First-principles data

Ta5Nb4 (space group I4/mmm) was studied in r2SCAN, where its cell length a equals 9.913 angstrom, its lattice parameter c equals 3.305 angstrom, its mass density equals 13.05 g/cc, its nearest-neighbor distance averaged over all atoms equals 2.848 angstrom, its shortest Nb–neighbor distance in the first coordination shell equals 2.830 angstrom and its maximum first-shell Nb–neighbour separation r_max equals 2.878 angstrom.
Pb2Hg2ZnTe5 (space group I-4m2) was studied in PBEsol, where its volume equals 37.5 Å³ per atom.
Mo3GeSi5 (space group I4mm) was studied in SCAN, where its electronic density of states near the Fermi level (within about 0.2 eV) equals 0.069 states/eV per atom.
Mg2Y6N (space group Fm-3m) was studied in PBEsol, where its lowest optical-branch frequency at the BZ center (negative for an imaginary mode) equals -28.34 1/cm.
MoReS4 (space group P-3m1) was studied in rev-vdW-DF2, where its ΔEf equals -0.71 eV atom⁻¹.
Within HSE06, Au2CdSiS3Te (space group Cm) is found to have a theoretical band gap of 0.79 eV.
ordered GaP0.5As0.5 (space group P-4m2) (in the In2PAs lattice) was studied in PBEsol, where its lowest optical-branch frequency at the BZ center (negative for an imaginary mode) equals 88.61 1/cm.
C7H8S (space group P21) (+3.6% biaxial strain parallel to (010)) was studied in M08-HX, where its theoretical band gap equals 6.78 eV.